DFT results

With rev-vdW-DF2 on r2SCAN+rVV10 geometries, we obtain for one Cl2 molecule in densified amorphous SiO2 (at one cell's bottleneck, in a ring of 9 Si and 9 O atoms, centred 1.96 Å from the nearest atom of the undisturbed glass, closest contact Cl to O 2.59 Å) (remark: not checked against measurements; the glass is a bond-switching model; for the intact gas, which may also react with the glass) a gas permeation barrier, taken as the maximum insertion energy along the easiest path through the glass with respect to the free gas of 2.68 eV and a bottleneck energy of the easiest diffusion path through the glass, relative to the most stable site of 2.65 eV.